First-principles data

formula	space group	functional	E<sub>form</sub> [eV/atom]
TaAs	P-6m2	r2SCAN meta-GGA	-0.6
Ta3WBe5B3	P-6m2	r2SCAN meta-GGA	-0.5
Zn<sub>3</sub>O<sub>2</sub>S	P2<sub>1</sub>, no. 4	r2SCAN+rVV10	-1.4
CuAl<sub>2</sub>SbO<sub>6</sub>	P1, no. 1	r2SCAN+rVV10	-2.3